## Eu2Pd2Ag (C2/c)
PBEsol+U results
density of states within about 0.2 eV of the Fermi level: 0.335 states/eV per atom
spin polarisation near the Fermi level: 20.51 %
largest spin moment on one atom: 6.750 μB